First-principles data

Ti2HoKO6 [Pbcm] was studied in r²SCAN, where its density equals 5.71 g/cm³ and its energy above competing phases equals 10 meV/atom.